DFT results

AsI₃ (arsenic triiodide) [R-3, rhombohedral] (-1.6% strain applied along the [1-100] axis) was studied in rev-vdW-DF2, where its theoretical band gap equals 1.88 eV. Experiment gives unstrained AsI3 (R-3) a band gap of 2.54 eV (single crystal, linear extrapolation to 0 K).
Co10NiCu [P3m1] was studied in GGA-PBE, where its lattice constant a equals 2.502 Å, its lattice constant c equals 24.44 Å, its density equals 8.922 g/cm³, its mean distance to the nearest neighbour equals 2.465 Å, its shortest distance from Ni to its first shell of neighbours equals 2.497 Å and its longest distance from Ni to its first shell of neighbours equals 2.506 Å.
Within GGA-PBE, NiPt₃Se₄ [R3m, rhombohedral] (cell parameters taken from Pt₃NiTe₄) is found to have a theoretical band gap of 0.00 eV.
AlGa₅P₅As [Cm, monoclinic] (at 0.5 GPa) was studied in LDA (remark: doubtful), where its mean electron effective mass equals 0.24 m_e.
Within GGA-PBE, NiTaP [Pnma, orthorhombic] is found to have a formation energy of -0.76 eV/atom.
Within optB88-vdW, a free-standing 2D crystal of ZrNBr (zirconium nitride bromide) (biaxial in-plane strain ε = +2%) is found to have an energy relative to the unstrained cell of 10.12 meV/atom and a mean in-plane stress, positive in tension of 3.140 N/m.
Within LDA, ErNiBi [F-43m] (on the lattice of ScNiBi) is found to have a net magnetic moment of 0.97 μB/atom.
SnHf₂S₆ [P-3m1, trigonal] was studied in PBE+D3(BJ), where its density equals 5.638 g/cm³, its mean distance to the nearest neighbour equals 2.550 Å, its lattice constant a equals 3.620 Å, its lattice constant c equals 17.34 Å and its mean distance from the S site to its 3 nearest neighbours equals 2.550 Å.